ZrCoH2 (space group Cmmm) by GGA-PBEsol → density of states within about 0.2 eV of the Fermi energy 0.484 states/eV per atom
marcasite-type osmium diphosphide (space group Pnnm, orthorhombic), uniaxially strained by +2% along [100] by GGA-PBEsol → energy difference ΔE with respect to the unstrained lattice 6.291 meV atom⁻¹, uniaxial stress (+ tensile, − compressive) 6.984 GPa
FeAs₄ (space group C2/c, monoclinic), (100) plane strained biaxially by +1.5% by GGA-PBEsol → d_max from As to its first coordination shell 2.571 angstrom, ε⊥ (normal to the (100) plane) -0.817 %
ordered Si₀.₃₇₅Ge₀.₆₂₅ (space group P4̄3m, cubic), (001) plane strained biaxially by +0.5% by GGA-PBE → lowest zone-center optical phonon frequency (negative if imaginary) 86.93 cm-1